{"formula": "(101̄0)-oriented MoSe₂ surface", "sg": "No. 157", "xc": "r2SCAN+rVV10", "surface energy σ [J/m²]": 0.6}
{"formula": "(101̄4)-oriented NaErO₂ surface", "sg": "No. 166", "xc": "r²SCAN", "surface energy σ [J/m²]": 0.9}
{"formula": "(0 1 0)-oriented BaPd surface", "sg": "No. 63", "xc": "r²SCAN", "surface energy σ [J/m²]": 0.3}
{"formula": "(2 0 1)-oriented HfZrC surface", "sg": "No. 12", "xc": "r²SCAN", "surface energy σ [J/m²]": 2.0}
{"formula": "PoSe3", "sg": "Cmcm", "case": "(132) surface", "xc": "r2SCAN+rVV10", "surface energy σ [J/m²]": 0.3}
{"formula": "(2 1 3)-oriented Mo₅GeB₂ surface", "sg": "No. 140", "xc": "r²SCAN", "surface energy σ [J/m²]": 2.7}
{"formula": "(101̄0)-oriented Zr₄MoGe₃ surface", "sg": "No. 162", "xc": "r²SCAN", "surface energy σ [J/m²]": 2.0}
{"formula": "(1 0 1̄)-oriented Ca₂WRe₂O₁₂ surface", "sg": "No. 15", "xc": "r²SCAN", "surface energy σ [J/m²]": 0.4}
{"formula": "(1 0 3̄)-oriented La₂In₂BiSb₃ surface", "sg": "No. 6", "xc": "r2SCAN+rVV10", "surface energy σ [J/m²]": 0.8}
{"formula": "(3 1 0)-oriented HgCd₃S₄ surface", "sg": "No. 215", "xc": "r2SCAN+rVV10", "remark": "perhaps lowered by a distortion", "surface energy σ [J/m²]": 0.6}
{"formula": "(2 1 0)-oriented RuIr₂O₆ surface", "sg": "No. 136", "xc": "r²SCAN", "surface energy σ [J/m²]": 2.0}
{"formula": "(112̄0)-oriented Mg₃V₂O₈ surface", "sg": "No. 166", "xc": "r²SCAN", "surface energy σ [J/m²]": 1.2}
{"formula": "(2 0 1̄)-oriented CsMnGaF₇ surface", "sg": "No. 5", "xc": "r²SCAN", "surface energy σ [J/m²]": 0.4}
{"formula": "TiNb2Cu", "sg": "P4/nmm", "case": "(112) surface", "xc": "r²SCAN", "surface energy σ [J/m²]": 2.2}
{"formula": "ZnCoS2", "sg": "P-4m2", "case": "(112) surface", "xc": "r²SCAN", "surface energy σ [J/m²]": 0.7}
{"formula": "Pb3SnGe4Te8", "sg": "Cm", "case": "(111) surface", "xc": "r2SCAN+rVV10", "surface energy σ [J/m²]": 0.4}